Computed values

Q: What does r²SCAN ΔSCF give for Bi on Si's site next to interstitial H in diamond cubic Si (Fd-3m) (charge 0, atom: Bi with 4 Si at 2.64 to 2.90 Å, part of the defect) (remark: such values missed their lab check, which had only other elements; one k-point can split like atoms by about 0.3 eV; the frozen core may make Bi's shifts too large)?
A: The ΔE$_{B}$(Bi 4f) relative to Bi_Si (q = +1) is -0.79 eV, the Bi 4f initial-state CLS vs. Bi_Si (q = +1) is -0.78 eV and the final-state contribution to the Bi 4f core-level shift relative to Bi on the Si site in charge state +1 is -0.01 eV.

Task: estimate the PBEsol ΔSCF on r²SCAN geometries result for Bi substituting for Al in alpha-alumina (charge 0, atom: Bi with 6 O at 2.14 to 2.34 Å, part of the defect) (remark: such values missed their lab check, which had only other elements; the frozen core may make Bi's shifts too large).
Answer: ΔE$_{B}$(Bi 4f) relative to Bi_Al (q = +2) -2.27 eV

Task: estimate the r²SCAN ΔSCF result for bismuth incorporated on the indium sublattice (Bi$_{In}$) in bixbyite indium(III) oxide (No. 206) (charge 0, on the In site with 6 O at 2.13 to 2.23 Å, atom: Bi with 6 O at 2.25 to 2.36 Å, part of the defect) (remark: such values missed their lab check, which had only other elements; the frozen core may make Bi's shifts too large; less sure, as charge may have moved towards the hole).
Answer: ΔE$_{B}$(Bi 4f) relative to Bi_In (q = +2) -1.73 eV and final-state contribution to the Bi 4f core-level shift relative to Bi on the In site in charge state +2 0.06 eV